DFT results

Mg13InTe7Se7 [R3], temperature: 300, carriers: electrons, doping: 19
functional: r2SCAN
second-best-axis μn at 300 K computed with AMSET: 27 cm² V⁻¹ s⁻¹
relative contribution of polar optical phonons to electron scattering in the pure crystal at 300 K: 97 %
1/τ_POP (electrons, pure crystal, 300 K): 98.7 per ps
electron drift mobility μ computed using AMSET at a carrier density of 10¹⁹ cm⁻³ and 300 K: 28 cm² V⁻¹ s⁻¹
AMSET n-type conductivity at 300 K for n = 10¹⁹ cm⁻³: 45 S/cm
peak n-type thermoelectric power factor S²σ at 300 K along the most favorable axis, from AMSET: 2.8 μW/(cm K²)